Calculated properties

compound; space group; case; theory; result
Ge3Si; R3m; -1.2% biaxial strain in the (11-20) plane; PBEsol; calculated direct gap Eg,dir 0.291 eV
Ag2MnF5; No. 15; -; r2SCAN; total magnetic moment per atom 0.00 Bohr magnetons per atom
ordered Cd0.5Zn0.5Te; No. 160; +2% biaxial strain in the (0001) plane, other dimensions held; GLLB-SC; electron band mass 0.08 mₑ
PbZrNAs; No. 156; -; rev-vdW-DF2; "DOS within ~0.2 eV of EF 0.412 states/eV per atom; Fermi-surface average of vF 7.035 10⁵ m/s"